Calculations on a substitutional Rh impurity at the Al site in chalcopyrite copper aluminum ditelluride (1/8 substitution) with DFT (LDA) (remark: doubtful: it includes the strain energy of another functional's geometry) yield a substitution energy of 1.42 eV.
Calculations on a substitutional Ca impurity at the Sr site in Sr<sub>3</sub>Ni<sub>4</sub>Cu<sub>4</sub> (#121) (1/9 substitution) with SG4 (remark: doubtful: it includes the strain energy of another functional's geometry) yield a substitution energy of -0.15 eV.
With DFT (r2SCAN), we obtain for Mn substituting for Mo in TiMo2 (Fd-3m) (1 in 16) a substitution energy of 0.23 eV.
With BEEF-vdW, we obtain for a substitutional Bi impurity at the Hg site in ordered Cd<sub>0.25</sub>Hg<sub>0.75</sub>Se<sub>0.75</sub>Te<sub>0.25</sub> (#160) (1/12 substitution) (remark: doubtful: it includes the strain energy of another functional's geometry) a substitution energy of 0.16 eV.
With DFT (LDA), we obtain for a substitutional Tl impurity at the Pb site in CsPbCl<sub>2</sub>Br (#65) (1/6 substitution) a substitution energy of 1.15 eV.
Calculations on Cu substituting for Ni (site 1 of 3) in Mg3Ni5O8 (R-3m) (1 in 10) with vdW-DF2 (remark: not the ground state; doubtful: it includes the strain energy of another functional's geometry) yield a substitution energy of 0.02 eV.
With DFT-PBEsol, we obtain for In substituting for Cd in SrCd2As2 (P-3m1) (1 in 12) (remark: doubtful) a substitution energy of 0.50 eV.
With DFT-PBEsol, we obtain for a substitutional Co impurity at the Mn site in Heusler MnFe<sub>2</sub>Al (#225) (1/8 substitution) (remark: not the ground state) a substitution energy of 0.81 eV.
With hybrid DFT (HSE06), we obtain for a substitutional Zn impurity at the Ga site (5-fold site) in La<sub>2</sub>Cu<sub>4</sub>Ga<sub>3</sub>Sn (#21) (1/9 substitution) a substitution energy of 0.73 eV.
With hybrid DFT (HSE06), we obtain for a substitutional Pb impurity at the Si site in Sc<sub>3</sub>SiC (#221) (1/8 substitution) a substitution energy of -0.15 eV.
Calculations on Na substituting for Zr in YZr2Zn9 (C2/m) (1 in 6) with hybrid DFT (HSE06) yield a substitution energy of 1.29 eV.
Calculations on a substitutional C impurity at the S site (site 2 of 2) in Y<sub>6</sub>As<sub>2</sub>PS<sub>3</sub> (#2) (1/9 substitution) with DFT (r2SCAN) yield a substitution energy of 3.37 eV.
Calculations on a substitutional Hf impurity at the Cu site in delafossite YCuO<sub>2</sub> (#166) (1/7 substitution) with hybrid DFT (HSE06) (remark: doubtful: two programs disagree under PBEsol) yield a substitution energy of 0.38 eV.
Calculations on a substitutional Cl impurity at the S site (site 3 of 3) in Hg<sub>6</sub>S<sub>5</sub>Te (#5) (1/15 substitution) with PET-MAD-S 1.6+D3(BJ) (machine-learned potential) yield a substitution energy of -0.20 eV.
Calculations on Ga substituting for Zn (site 2 of 2) in HgZnTe2 (P2) (1 in 6) with DFT (r2SCAN) (remark: doubtful) yield a substitution energy of 0.98 eV.
With DFT (r2SCAN), we obtain for a substitutional W impurity at the Ta site (site 1 of 2) in TaIr (#51) (1/12 substitution) a substitution energy of 0.68 eV.
With DFT-PBEsol, we obtain for a substitutional Pt impurity at the Fe site in ScFeGe (#129) (1/8 substitution) a substitution energy of -0.99 eV.
Calculations on Zn substituting for Ga (14-fold site) in Ir3PtGa4 (P4/mmm) (1 in 16) with SevenNet-l3i5 (machine-learned potential) yield a substitution energy of 0.11 eV.
Calculations on a substitutional Cd impurity at the Bi site in tetragonal zircon BVO (1/6 substitution) with DFT-PBEsol yield a substitution energy of 2.61 eV.
Calculations on a substitutional Ga impurity at the Mg site (site 1 of 2) in ordered Mg<sub>0.75</sub>Cd<sub>0.25</sub>O (#31) (1/12 substitution) with AM05 (remark: doubtful: it includes the strain energy of another functional's geometry) yield a substitution energy of 1.97 eV.
Calculations on a substitutional Te impurity at the S site (site 4 of 7) in ordered Mg<sub>0.25</sub>Zn<sub>0.75</sub>S<sub>0.875</sub>Se<sub>0.125</sub> (#156) (1/21 substitution) with DFT-PBEsol yield a substitution energy of 1.11 eV.
With DFT (r2SCAN), we obtain for a substitutional Ba impurity at the Sr site in ordered Sr<sub>0.5</sub>Ca<sub>0.5</sub>ZnSn (#156) (1/4 substitution) (remark: doubtful: it includes the strain energy of another functional's geometry) a substitution energy of 0.04 eV.
With hybrid DFT (HSE06), we obtain for a substitutional Ag impurity at the Pd site in TiPdSi (#62) (1/8 substitution) (remark: doubtful: it includes the strain energy of another functional's geometry) a substitution energy of 2.20 eV.
Calculations on a substitutional I impurity at the Te site in Hg<sub>3</sub>STe<sub>2</sub> (#5) (1/8 substitution) with DFT (r2SCAN) yield a substitution energy of 0.32 eV.